Co2Mg2Si in No. 127 (using the Mg2Co2Ge cell parameters) was studied in PBEsol+SOC, where its density of states within about 0.2 eV of the Fermi level equals 0.764 states/eV per atom.

Within DFT (r2SCAN), VNbN in No. 129 is found to have a density of states within about 0.2 eV of the Fermi level of 0.437 states/eV per atom, a shear modulus (Hill average) of 154.5 GPa, a Young's modulus (Hill average) of 391.1 GPa, an elastic constant C12 of 193.5 GPa, an elastic constant C13 of 165.5 GPa and an elastic constant C33 of 453.8 GPa.

In4V in No. 229 was studied in DFT-LDA, where its density of states within about 0.2 eV of the Fermi level equals 0.888 states/eV per atom, its spin polarisation near the Fermi level equals -9.65 % and its largest spin moment on one atom equals 0.318 μB.

W2ZnC in R-3m was studied in DFT (PBEsol), where its density of states within about 0.2 eV of the Fermi level equals 0.507 states/eV per atom and its mean Fermi velocity equals 4.019 10⁵ m/s.

Sc4PdAu2Ga in R-3m was studied in optB88-vdW, where its density of states within about 0.2 eV of the Fermi level equals 0.742 states/eV per atom.

Within HISS, ZnAu2PdY4 in No. 166 is found to have a density of states within about 0.2 eV of the Fermi level of 0.416 states/eV per atom.

Within DFT (r2SCAN), SnNiTmLi in No. 216 is found to have a density of states within about 0.2 eV of the Fermi level of 2.212 states/eV per atom, a mean Fermi velocity of 0.530 10⁵ m/s, a spin polarisation near the Fermi level of -91.29 % and a largest spin moment on one atom of 1.621 μB.

Pd3PtMg2 in No. 65 was studied in r2SCAN+SOC, where its density of states within about 0.2 eV of the Fermi level equals 0.429 states/eV per atom.

Mo4V3 in No. 139 ((110) in-plane biaxial strain of +1.5%, no out-of-plane cell relaxation) was studied in DFT (PBEsol), where its density of states within about 0.2 eV of the Fermi level equals 0.629 states/eV per atom, its energy relative to the unstrained cell equals 10.50 meV/atom and its mean in-plane stress, positive in tension equals 7.698 GPa.

Zr5Se4 in No. 87 was studied in hybrid DFT (HSE06), where its density of states within about 0.2 eV of the Fermi level equals 0.533 states/eV per atom.

Li6Si in No. 166 was studied in DFT (r2SCAN), where its density of states within about 0.2 eV of the Fermi level equals 0.259 states/eV per atom.

HfMnCoPt in Pmmm was studied in DFT (r2SCAN) (remark: doubtful: it relaxed to a cell whose proportions differ from the given one's by over 8%), where its density of states within about 0.2 eV of the Fermi level equals 0.457 states/eV per atom, its mean Fermi velocity equals 4.747 10⁵ m/s, its spin polarisation near the Fermi level equals 35.13 %, its shear modulus (Hill average) equals 73.08 GPa, its Young's modulus (Hill average) equals 190.4 GPa and its largest spin moment on one atom equals 3.958 μB.

W2Ta in No. 227 was studied in DFT-LDA, where its density of states within about 0.2 eV of the Fermi level equals 0.947 states/eV per atom, its shear modulus (Hill average) equals 81.63 GPa, its Young's modulus (Hill average) equals 223.7 GPa, its elastic constant C11 equals 370.0 GPa, its elastic constant C12 equals 246.3 GPa and its elastic constant C44 equals 98.26 GPa.

Within SOGGA, SnZnTi6 in No. 123 is found to have a density of states within about 0.2 eV of the Fermi level of 1.071 states/eV per atom.

LuGa2Al2 in I4/mmm (+2% biaxial strain in the (001) plane) was studied in HSEsol, where its density of states within about 0.2 eV of the Fermi level equals 0.345 states/eV per atom.

Within r2SCAN+rVV10, Al4CuNiRh2 in No. 38 (using the Co2NiCuAl4 cell parameters) is found to have a density of states within about 0.2 eV of the Fermi level of 0.340 states/eV per atom.

Within DFT (r2SCAN), V6C3N in R3 is found to have a density of states within about 0.2 eV of the Fermi level of 0.634 states/eV per atom.

Sn2PdGd in No. 129 was studied in DFT (PBEsol), where its density of states within about 0.2 eV of the Fermi level equals 0.601 states/eV per atom, its spin polarisation near the Fermi level equals -15.38 % and its largest spin moment on one atom equals 6.815 μB.

Ag4Ni in No. 71 was studied in optPBE-vdW, where its density of states within about 0.2 eV of the Fermi level equals 0.536 states/eV per atom.

In4AuP2 in No. 12 (using the AuSn4P2 cell parameters) was studied in DFT (PBEsol), where its density of states within about 0.2 eV of the Fermi level equals 0.399 states/eV per atom.

WLa2 in No. 139 was studied in HSE03, where its density of states within about 0.2 eV of the Fermi level equals 1.100 states/eV per atom and its mean Fermi velocity equals 3.652 10⁵ m/s.

Within DFT (PBEsol), MgRuCo2C in P4/mmm (-3% biaxial strain in the (001) plane) is found to have a density of states within about 0.2 eV of the Fermi level of 0.910 states/eV per atom, a largest spin moment on one atom of 0.000 μB, an energy relative to the unstrained cell of 23.55 meV/atom and a mean in-plane stress, positive in tension of -13.91 GPa.

Within DFT (PBEsol), AuBa in No. 62 is found to have a density of states within about 0.2 eV of the Fermi level of 0.626 states/eV per atom.

Within hybrid DFT (HSE06), Al2ZnMg2 in No. 10 (remark: doubtful) is found to have a density of states within about 0.2 eV of the Fermi level of 0.299 states/eV per atom.